Calculated properties

Crystal	Case	Method	Remark	Length of the new Si-Si bond in the product [Å]
Cl-covered Si(110)	reaction SiH4(g) + Cl* → SiH3* + HCl(g) (exchange with a surface group; the two bonds swap partners) at a surface Si atom, 1.25 nm² cell	r2SCAN+rVV10	includes the strain of a crowded layer	2.40